Simulation summary

According to r2SCAN+rVV10 with HSE06 band edges, the Ar (100) [Fm-3m]/Al₂O₃ (100) [C2/m] interface has a valence offset (film less substrate) of -3.06 eV and a conduction offset (film less substrate) of 0.715 eV. According to r2SCAN+rVV10 with HSE06 band edges, the CdF₂ (110) [Fm-3m]/CuBSe₂ (103) [I-42d] interface, fit 3 has a valence offset (film less substrate) of -3.92 eV and a conduction offset (film less substrate) of -1.04 eV. At the r2SCAN+rVV10 with HSE06 band edges level, the YVO₄ (100) [I4₁/amd]/In₂Se₃ (10-10) [P6₁] interface shows a valence offset (film less substrate) of -2.51 eV and a conduction offset (film less substrate) of 0.0782 eV. At the r2SCAN+rVV10 with HSE06 band edges level, P63mc CdS(10-10) on Cmcm BaZnOS(110) shows a valence offset (film less substrate) of -0.756 eV and a conduction offset (film less substrate) of -1.94 eV. At the r2SCAN+rVV10 with HSE06 band edges level, the NaCl (100) [Fm-3m]/MoS₂ (0001) [R3m] interface shows a valence offset (film less substrate) of -1.78 eV and a conduction offset (film less substrate) of 3.50 eV. At the r2SCAN+rVV10 with HSE06 band edges level, the NaCl (100) [Fm-3m]/Ca₄P₂O (001) [I4/mmm] interface shows a valence offset (film less substrate) of -4.02 eV and a conduction offset (film less substrate) of 0.632 eV. According to r2SCAN+rVV10 with HSE06 band edges, P4/nmm BiOBr(001) on Cmc21 Sr2Nb2O7(010) has a valence offset (film less substrate) of -0.0218 eV and a conduction offset (film less substrate) of -1.28 eV. According to r2SCAN+rVV10 with HSE06 band edges, Pm-3m KMgF3(100) on I4/mmm K2HgO2(001) has a valence offset (film less substrate) of -2.61 eV and a conduction offset (film less substrate) of 3.90 eV. At the r2SCAN+rVV10 with HSE06 band edges level, the ZnS (110) [F-43m]/Ba₂NF (10-14) [R-3m] interface shows a valence offset (film less substrate) of -0.257 eV and a conduction offset (film less substrate) of 1.31 eV. At the r2SCAN+rVV10 with HSE06 band edges level, the SrO (100) [Fm-3m]/MgCN₂ (01-12) [R-3m] interface shows a valence offset (film less substrate) of 0.564 eV and a conduction offset (film less substrate) of 0.313 eV. At the r2SCAN+rVV10 with HSE06 band edges level, the LiBr (100) [Fm-3m]/SiS₂ (110) [Ibam] interface shows a valence offset (film less substrate) of 0.426 eV and a conduction offset (film less substrate) of 2.68 eV. According to r2SCAN+rVV10 with HSE06 band edges, the Si (110) [Fd-3m]/Ca₃WO₆ (001) [P2₁/c] interface has a valence offset (film less substrate) of 3.38 eV and a conduction offset (film less substrate) of -0.128 eV. At the r2SCAN+rVV10 with HSE06 band edges level, the Ba₂HfS₄ (001) [I4/mmm]/LuN (100) [Fm-3m] interface shows a valence offset (film less substrate) of -1.23 eV and a conduction offset (film less substrate) of -0.675 eV. At the r2SCAN+rVV10 with HSE06 band edges level, the Li₂Se (111) [Fm-3m]/Ge (111) [Fd-3m] interface shows a valence offset (film less substrate) of -0.702 eV and a conduction offset (film less substrate) of 2.30 eV. At the r2SCAN+rVV10 with HSE06 band edges level, the Na₂Se (111) [Fm-3m]/NiBr₂ (0001) [R-3m] interface shows a valence offset (film less substrate) of 1.87 eV and a conduction offset (film less substrate) of 1.54 eV. At the r2SCAN+rVV10 with HSE06 band edges level, the AlP (110) [F-43m]/CuAlS₂ (101) [I-42d] interface shows a valence offset (film less substrate) of 0.00541 eV and a conduction offset (film less substrate) of -0.865 eV.